evGW0@r²SCAN run on Ti3Pt4Bi4 (I-42m), -2% biaxial strain in the (100) plane finished: computed smallest direct gap = 1.140 eV
MACE-MPA-0 (machine-learned potential) run on ScLiO2 (P63/mmc) finished: lowest optical phonon at the zone centre (negative if imaginary) = -73.06 cm⁻¹